Hf3Zr3C4N2 (space group P-3m1, no. 164), S(N), substituted fraction x = 1/6 / vdW-DF3-opt2 / mean density of states in a window of roughly ±0.4 eV centred on E_F: 0.197 states/eV per atom
La2AuP2O (space group C2/m, no. 12), (1 1 0) face, 11.9 Å thick layer / HSEsol+SOC / calculated E_g (direct): 0.863 eV
RbIn4I5 (space group I4/m) / r²SCAN / direction-averaged hole mass m_h (harmonic mean): 0.527 m_e
CuGa2Te4 (space group I-42m, no. 121), neutral V(Cu), calculated in a cell of 35 atoms / N12 / mean density of states in a window of roughly ±0.4 eV centred on E_F: 0.356 states/eV per atom
Hg3ZrSe2Cl6 (space group P21/c), Ga substituting for Hg (site 1 of 2), 16.7% Ga / r2SCAN+rVV10 / M_tot per cell: 1 μB / maximum site-projected spin moment: 0.260 μB
Pt6Pd4Si5 (space group C2, no. 5), Co(Pt) (site 5 of 6), substituted fraction x = 1/12 / GGA-PBEsol / mean density of states in a window of roughly ±0.4 eV centred on E_F: 0.353 states/eV per atom
Ca2MnBr6, neutral V(Br) (next to 3 Ca) in a sheet, calculated in a cell of 27 atoms / r2SCAN+rVV10 / M_tot per cell: 14 μB / maximum site-projected spin moment: 4.441 μB
MgLaNO (space group Pmc21), Au substituting for Mg, 1 in 8 / LDA (VWN) / calculated max. energy gap near E_F: 1.138 eV / calculated energy gap between occupied and unoccupied states: 0.000 eV
La2CoSi (space group R3m, no. 160), Y(La) (site 1 of 2), substituted fraction x = 1/14 / GGA-PBEsol / unit-cell parameter a: 4.030 Å / unit cell dimension c: 22.52 Å / avg. dopant–NN distance (6 neighbors): 2.890 Å / per-atom volume change ΔV/V_0: -0.943 %
Ta2W3S9Se (space group R3m, no. 160), neutral V(S) (site 7 of 9), calculated in a cell of 45 atoms / rVV10 / mean density of states in a window of roughly ±0.4 eV centred on E_F: 0.270 states/eV per atom
In3Ga4AlN8 (space group R3m, no. 160), neutral In(i), 48-atom supercell, referenced to the pure elements / r2SCAN+D4 (remark: doubtful: it includes the strain energy of another functional's geometry) / defect formation energy: 5.11 eV
Pt2PdGe4 (space group R-3m, no. 166), (11-20) face, 4.0 Å thick layer / r²SCAN / average distance from each atom to its closest neighbor: 2.446 Å / film thickness measured between the outermost atomic centers: 2.565 Å / shortest interatomic distance: 2.440 Å
MnSnS4, neutral V(Mn) in a sheet, calculated in a cell of 36 atoms / DFT-LDA / electron work function: 6.38 eV
Mg2HfZn3, thin (101)-oriented layer, thickness ≈ 12 Å, indexed as {310} in the underlying cubic cell / optB88-vdW / electron work function: 3.34 eV
fluorite-type PtAl2 (space group Fm-3m) / AM05 / mean density of states in a window of roughly ±0.4 eV centred on E_F: 0.390 states/eV per atom
AgP3O8 (space group C2/m, no. 12) / r²SCAN / cell volume per atom: 11.9 Å³/atom